Calculated properties

## IrCo2 in C2/m, (001) surface, 11.6 Å film
PBEsol results
⟨dNN⟩: 2.468 Å
z_max − z_min of the slab's atomic positions: 9.903 Å
separation of the closest pair of atoms: 2.447 Å

## FeRh4Si2 in R-3m, (0001) surface, 6.6 Å film
PBEsol results
⟨dNN⟩: 2.428 Å
z_max − z_min of the slab's atomic positions: 4.788 Å
separation of the closest pair of atoms: 2.394 Å

## Au₅Cu₄Ga₂ in C2/m, #12, (1 0 0) face, 8.5 Å thin film
r²SCAN results
⟨dNN⟩: 2.577 Å
z_max − z_min of the slab's atomic positions: 8.109 Å
separation of the closest pair of atoms: 2.446 Å

## PtPd₃Ag₂, film, in (001) orientation,, thickness t ≈ 8 Å (ordered-cell indices), Au substitution at the outermost Ag sites
PBEsol results
⟨dNN⟩: 2.710 Å
thickness t measured between outermost atomic centres: 6.973 Å
separation between a replacement atom and the closest atom in the rest of the thin film: 2.753 Å